Simulation summary

At the HSE06-D3(BJ)//r2SCAN+rVV10 with a CCSD(T) cluster correction level, the etch step (*Si)3SiH + I(g) → (*Si)3Si• + HI(g) (I• taking H) on Si(111), with one H on each top Si atom (1.15 nm² cell) (remark: not checked against measurements; without the halogen atom's spin-orbit coupling) shows an adsorption energy ΔE_ads of the unreacted species (more negative = more strongly bound) of -0.28 eV and an overall reaction energy (isolated reactants to isolated products) of 0.17 eV.
At the RPBE//r2SCAN+rVV10 level, the etch step (*O)2HfF2 + HF(g) → (*O)HfF3 + *OH (HF breaking the Hf-O back bond; once the site has reacted with 1 HF; Hf in place of the reacting Si atom; the site also has a dative bond to *OH) on α-cristobalite SiO₂(101) at a single-silanol coverage of 4.9 groups/nm² (1.63 nm² cell) (remark: not checked against measurements) shows an adsorption energy ΔE_ads of the unreacted species (more negative = more strongly bound) of -0.16 eV and a ΔE (separated reactants → product) of -0.12 eV.